Simulation summary

Compound; Space group; Functional; Result
InHfAu2; P4/mmm, #123; r2SCAN; "occupation n_5d per Au atom 9.6; mean energy of the filled gold 5d states measured from the Fermi level -5.30 eV; occupation n_5d per Hf atom 3.1; mean energy of the filled hafnium 5d states measured from the Fermi level -2.89 eV; occupation n_5s per In atom 1.2; mean energy of the filled indium 5s states measured from the Fermi level -5.91 eV"
Y3MgFe; C2/m; r2SCAN; "occupation n_4d per Y atom 2.2; mean energy of the filled yttrium 4d states measured from the Fermi level -1.18 eV; occupation n_3d per Fe atom 6.8; mean energy of the filled iron 3d states measured from the Fermi level -2.37 eV"
CuLaCa2Ba; P4/mmm, #123; r2SCAN; "principal component of the electric field gradient at the barium site 1.62 ×10²¹ V/m²; EFG asymmetry parameter η at the Ba site 0.00; absolute value of eQV_zz/h at the barium nucleus 9.27 MHz; highest Ba NQR frequency 4.63 MHz; principal component of the electric field gradient at the calcium site -4.60 ×10²¹ V/m²; EFG asymmetry parameter η at the Ca site 0.13"
BeYCsF6; P2_1/m, #11; r2SCAN; valence-band separation Ev1 − Ev2 0.00 eV
FeAsSe; Pmn2_1, #31; r2SCAN; "maximum spin moment within an atomic sphere 1.16 μ_B; average spin splitting in the highest 1 eV of occupied states 0.073 eV; avg. spin splitting (CBM to CBM + 1 eV) 0.071 eV; maximum current spin polarization 9 %; ΔE (lowest non-altermagnetic order minus lowest altermagnetic order) 7.3 meV per magnetic atom"
ScHfNi; Pnma; r2SCAN; "rigidity modulus 42.6 GPa; E 113 GPa; Poisson's ratio ν 0.33; ρ_calc 8.45 g/cm³; bulk modulus B 108 GPa; universal elastic anisotropy (AU) 0.50"
PdNi2Ge2; Pm, #6; r2SCAN; "unscreened plasma energy of the conduction electrons 4.37 eV; minimum unscreened ħω_p over polarizations 3.58 eV; lowest bulk plasmon energy 18.27 eV; quasi-static Q_LSPR (−ε1/ε2) at 633 nm 0.14; solar absorptance of an opaque sample 41 %; visible transmittance T_vis at a film thickness of 10 nm 27 %"
tetragonal GeP; -; r2SCAN; "occupation n_4s per Ge atom 1.5; mean energy of the filled germanium 4s states measured from the Fermi level -8.57 eV; occupation n_4p per Ge atom 2.4; occupation n_3p per P atom 3.5; mean energy of the filled phosphorus 3p states measured from the Fermi level -4.17 eV"
GaNiYb; Pnma, #62; r2SCAN; (ρλ)_max (worst transport axis) 21.8 ×10⁻¹⁶ Ω m²
Au4Mg4Sc3; Immm, #71; r2SCAN; compression modulus 82 GPa
Ta2Cr3Si; P63/mmc; r2SCAN; "450 nm reflectance 59 %; 550 nm reflectance 60 %; 633 nm reflectance 61 %; 650 nm reflectance 61 %"
ZnFe6Ge6; P6/mmm, #191; r2SCAN; "principal component of the electric field gradient at the iron site -4.50 ×10²¹ V/m²; EFG asymmetry parameter η at the Fe site 0.07; principal component of the electric field gradient at the zinc site -2.61 ×10²¹ V/m²; EFG asymmetry parameter η at the Zn site 0.00; absolute value of eQV_zz/h at the zinc nucleus 7.69 MHz; highest Zn NQR frequency 2.31 MHz"
C24H24O18Yb2; P-1, #2; r²SCAN+rVV10 shifted to the HSE06 gap; "n∞ 1.64; optical dielectric constant 2.68; n(589 nm) 1.66; static electronic birefringence 0.197; refractive-index anisotropy at 589 nm 0.212; Abbe coefficient 45"
In6Co4Mg; I-42m, #121; r2SCAN; "occupation n_3d per Co atom 7.8; mean energy of the filled cobalt 3d states measured from the Fermi level -2.47 eV; occupation n_5s per In atom 1.3; mean energy of the filled indium 5s states measured from the Fermi level -5.50 eV; occupation n_5p per In atom 2.2; mean energy of the filled indium 5p states measured from the Fermi level -3.24 eV"
ZnSr3Ba; C2/m, #12; r2SCAN; "distance between the nearest strontium and zinc atoms 3.18 angstrom; distance between the nearest barium and zinc atoms 3.31 angstrom"
RuNi2V; P4/mmm, #123; r2SCAN; "rigidity modulus 127 GPa; E 326 GPa; Poisson's ratio ν 0.28; ρ_calc 9.50 g/cm³; bulk modulus B 249 GPa; universal elastic anisotropy (AU) 0.97"